We ran DFT (PBE) on AuCu3-type YSn$_3$ in Pm$\bar{3}$m (lattice parameters set to YIn$_3$ values) and found that its mean distance to the nearest neighbour is 3.289 Å and its mean distance from the Sn site to its 12 nearest neighbours is 3.289 Å. We ran DFT (PBEsol) on MnCoTe$_2$ in Pmma (under biaxial strain of -3% in the (001) plane, other dimensions fixed) and found that its mean distance to the nearest neighbour is 2.556 Å, its shortest distance from Te to its first shell of neighbours is 2.553 Å and its longest distance from Te to its first shell of neighbours is 2.640 Å. When MnAuP in P$\bar{6}$2m (lattice parameters set to MnNiP values) is calculated with DFT (PBEsol), the mean distance to the nearest neighbour is 2.177 Å and the mean distance from the Au site to its 4 nearest neighbours is 2.222 Å. When AgGaSeTe in Cc (under biaxial strain of +2.4% in the (001) plane, other dimensions fixed) is calculated with DFT (PBEsol), the mean distance to the nearest neighbour is 2.567 Å, the shortest distance from Se to its first shell of neighbours is 2.474 Å and the longest distance from Se to its first shell of neighbours is 2.663 Å.